DFT results

| Compound | Symmetry | Theory | Result |
|---|---|---|---|
| BiGaPSr2 | #11 | r2SCAN+rVV10 | real dielectric function ε_1(633 nm) 4.9; ε_2 at 633 nm 8.5 |
| ScInIrO6 | P-31c | r2SCAN shifted to the HSE06 gap | static refractive index n(0) 2.72; ion-clamped dielectric constant 7.41; refractive index at 589 nm 3.66; long-wavelength birefringence 0.134; Δn(589 nm) 0.949; absorption threshold for vertical transitions at α = 1 μm⁻¹ 1.79 eV |
| CsC3ON3 | P21/c | r²SCAN | electric field gradient V_zz at Cs 3.73 ×10²¹ V/m²; asymmetry parameter of the electric field gradient at Cs 0.42; magnitude of C_Q(Cs) 0.309 MHz; highest nuclear quadrupole resonance frequency of cesium 0.065 MHz; electric field gradient V_zz at O -22.8 ×10²¹ V/m²; asymmetry parameter of the electric field gradient at O 0.51 |
| I3KLiRb | #12 | r2SCAN+rVV10 | theoretical direct band gap with SOC 3.65 eV |
| La2O4 | #12 | r²SCAN | average electron effective mass 1.50 m0 |
| ordered Mg0.5Zn2.5Ni2 | #123 | r²SCAN | average volume of magnesium atoms by Bader partitioning 6.2 Å3; average volume of nickel atoms by Bader partitioning 12.3 Å3; average volume of zinc atoms by Bader partitioning 14.1 Å3 |
| AlCr2Mn | #71 | r²SCAN | wavelength at the reflectance minimum 650 nm; reflectivity at the dip wavelength 47 % |
| Mg2VO4 | I41/amd | GW (G0W0 from HSE06) | theoretical minimum vertical gap between the valence and conduction bands 3.40 eV; theoretical E_g (with SOC) 3.42 eV; VBM splitting between the two spin channels 2.80 eV; energy separation between the spin-up and spin-down conduction band minima 0.68 eV; Z factor at the valence band edge 0.77; spectral weight of the quasiparticle peak at the CBM 0.76 |
| Cs5IF4 | C2/m | r2SCAN+rVV10 | m_e* at 3° from the (100) plane normal 0.41 m0; electron effective mass along b 0.50 m0; effective electron mass at 3° to the c direction 0.52 m0 |
| Cl7CsGe2Rb2 | #12 | r2SCAN+rVV10 | E_above_hull 22 meV atom⁻¹; cohesive energy per atom 3.32 eV atom⁻¹; density ρ 3.12 g/cm^3 |
| IrScZn | #189 | r²SCAN | ΔE_f -0.72 eV atom⁻¹ |
| GaIr2V | #123 | r2SCAN with spin–orbit coupling | orbital magnetic moment of iridium with spins along [1 −1 0] 0.010 μ_B; orbital magnetic moment of vanadium with spins along [1 −1 0] 0.018 μ_B; orbital magnetic moment of iridium with spins along [110] 0.007 μ_B; orbital magnetic moment of vanadium with spins along [110] 0.022 μ_B |
| BaCaAu2In2 | P-3m1 | r²SCAN | ⟨q_Bader⟩(Ba) 1.32 e; ⟨q_Bader⟩(Ca) 1.39 e; ⟨q_Bader⟩(Au) -1.33 e; ⟨q_Bader⟩(In) -0.02 e |
| GeS2Ta | #194 | r²SCAN | average volume of germanium atoms by Bader partitioning 23.8 Å3; average volume of tantalum atoms by Bader partitioning 12.8 Å3; average volume of sulfur atoms by Bader partitioning 20.8 Å3 |
| Ir3RhV2 | #65 | r²SCAN | bulk modulus B_0 308 GPa |
| Se2Te3Y6Zn | #12 | r2SCAN+rVV10 | ⟨q_Bader⟩(Y) 1.66 e; ⟨q_Bader⟩(Zn) -2.32 e; ⟨q_Bader⟩(Te) -1.48 e; ⟨q_Bader⟩(Se) -1.61 e |